{"formula": "hexagonal BeNaSb", "sg": "P6₃/mmc", "case": "(112̄0) slab, 8.3 Å thick", "xc": "HSE", "surface formation energy [J/m2]": 0.74}
{"formula": "monoclinic Hf₃N₄Zr₂", "sg": "C2/m", "case": "(110) slab, 6.0 Å thick", "xc": "SevenNet-l3i5 (machine-learned potential)", "surface formation energy [J/m2]": 1.88}
{"formula": "monoclinic Cu₃Ni₂Y₂", "sg": "C2/m", "case": "(100) slab, 13.2 Å thick", "xc": "r²SCAN", "surface formation energy [J/m2]": 1.18}
{"formula": "orthorhombic ordered Cd₀.₅Zn₀.₅Te", "sg": "Pmc2₁", "case": "(110) slab, 11.5 Å thick", "xc": "PET-OMAD-S (machine-learned potential)", "surface formation energy [J/m2]": 0.24}